With r2SCAN, we obtain for TlSbTe2 in R-3m a bulk modulus of 33 GPa.
With r2SCAN, we obtain for W2O4(PO4) in P212121 a bulk modulus of 108 GPa.
With PBEsol, we obtain for ScYO<sub>2</sub> in R-3m a bulk modulus of 123 GPa.
With r2SCAN, we obtain for Zn3Te2Se in Imm2 a bulk modulus of 54 GPa.
Calculations on β-strontium imide with r2SCAN yield a bulk modulus of 55 GPa.
Calculations on Hf<sub>3</sub>N in R-3c with r2SCAN+rVV10 yield a bulk modulus of 163 GPa.
With r2SCAN, we obtain for Zr<sub>10</sub>C<sub>9</sub> in C2/c a bulk modulus of 207 GPa.
Calculations on CoTaSi in Pnma with r2SCAN+rVV10 yield a bulk modulus of 258 GPa.